DFT results

Calculations on an O atom (bonded to 2 In and 2 Zn; 3.42 Å from the defect) at interstitial H (charge -1; as H on metal; nearest metals In at 1.8 Å, In at 2.3 Å, Ga at 2.4 Å, Ga at 2.7 Å and Ga at 3.1 Å) in amorphous In-Ga-Zn oxide (In:Ga:Zn = 1:3:2) with r2SCAN (remark: not checked against measurements; a learned potential made the glass; usually not the lowest form at this charge; includes a lasting rearrangement of the glass; without the cell's charged background, about 0.2 eV higher per unit of positive charge; with the core hole its sign may differ) yield an initial-state O 1s core-level binding energy shift relative to the O average in the defect-free film of 0.03 eV and an O 1s binding energy shift in the initial-state approximation, relative to the same atom without the defect of -0.13 eV.

Calculations on Si_La in A-type lanthanum oxide (spin magnetic moments of 0 and 1 μB in charge states +1 and 0, respectively) with DD-r2SCAN + one-dimensional multiphonon theory with HSE06 coupling (remark: one charge is never the lowest (negative U); depends on the cell's size; from an extrapolated curve; near or past the s-wave limit, so it only shows fast capture; such values missed their lab check badly, and real capture can be far faster) yield a direct NMP electron capture cross section, 300 K, charge state +1 of 1.1e-13 cm².